Simulation summary

According to LDA, Ba₂TiSnO₆ in P4/mmm (ε_biax = -2% in the (110) plane) has a strain along the (110) plane normal of 1.304 %.
According to LDA (VWN), manganese(II) telluride (MnTe) in P6₃/mmc (under +2.25% shear between [0001] and [1-100]) has a computed band-gap energy of 0.00 eV. As measured, unstrained MnTe (NiAs type, P63/mmc) has an optical gap of 1.3 eV (approximate value).
At the PBE level, ordered Hf₀.₇₅Zr₀.₂₅O₂ in P1 shows a volume of 11.8 Å³ per atom.
According to PBEsol, YAlPAs in R3m has a static εr of 12.4.